triclinic K2CaTiSe4 (P-1, #2), P2/m ordered phase by DFT-r2SCAN → atomic volume 26.9 A^3/atom
orthorhombic MnRu8Pt2Pd (Amm2, #38) by DFT-PBEsol (remark: not the ground state) → formation energy per atom 0.08 eV per atom
tetragonal Cs2RhCl4IBr (I4mm, #107) by vdW-DF-C09 → calculated VBM–CBM gap 0.00 eV
tetragonal Nb5W4Co (P4/mmm, #123) by WC (remark: not the ground state; doubtful) → calculated VBM–CBM gap 0.00 eV
rhombohedral BaMgZn2 (R3m, #160) by DFT-PBEsol → atomic volume 26.4 A^3/atom
LaGaH4F2 (I4/mmm) by EV93 → effective mass of electrons 1.13 m0
Tl3AgH4 (Imm2) by N12-SX → calculated VBM–CBM gap 0.34 eV
tetragonal CdPdPtGe2 (I-4m2, #119) by DFT-HSE06 → calculated VBM–CBM gap 0.00 eV